Computed values

[r2SCAN+rVV10] trigonal TlInSe (thallium indium selenide) [No. 157]: bulk modulus = 26 GPa
[r2SCAN+rVV10] orthorhombic CsCuHfTe3 (cesium copper hafnium telluride) [No. 63]: formation energy = -0.9 eV per atom
[an optimally tuned hybrid (PBE-based)] Cu2SiS3 [Cmc21]: tuned share of exact exchange at short range = 25.3 %, spread of the Wannier function that it's tuned on = 3.52 Å²
[r2SCAN+U] triclinic F48Ga7SbTi8 [No. 2]: density = 3.86 g/cm³, energy above competing phases = 19 meV/atom
[r²SCAN] L12 Pd3Sn [Pm-3m]: density = 11.35 g/cm³, cohesive energy = 4.39 eV/atom, states at Fermi level = 0.207 per eV per atom
[r²SCAN] tetragonal intermetallic ScCu2 [No. 139]: bulk modulus = 112 GPa
[r²SCAN] TiCo4Ge3 [P4/mmm]: formation energy = -0.2 eV per atom
[r²SCAN] orthorhombic VMnB3 (vanadium manganese boride) [No. 63], (111) slab: surface energy = 2.6 J/m²
[r²SCAN] orthorhombic TiNb3C4 (titanium niobium carbide) [No. 65], (201) slab: work function = 3.6 eV
[r²SCAN] Ba2ZnTeO6 [Fm-3m]: magnetic moment = 0.0 μB per atom
[derived from HSE06, and from the study of a defect (r2SCAN+rVV10, against HSE06's band edges)] scheelite-type neodymium orthoarsenate, substitutional C on the As site: formation energy of ionised C at the valence-band top = 5.37 eV
[r²SCAN] hexagonal chromium gallium carbide (Cr2GaC) [No. 194], (10-11) slab: surface energy = 2.0 J/m²
[r2SCAN+rVV10] (001)-oriented tetragonal As2Ga4SSn surface [No. 121]: surface energy = 0.8 J/m²
[r²SCAN] trigonal Ti3C2 (titanium carbide) [No. 164]: shear modulus = 45.3 GPa, Young's modulus = 125 GPa
[r²SCAN] triclinic ordered Hg0.125Zn1.875SiO5 [No. 1]: formation energy = -1.8 eV per atom
[HSE] Bi2(SeO3)2(SeO4) [C2/c]: theoretical band gap = 5.0 eV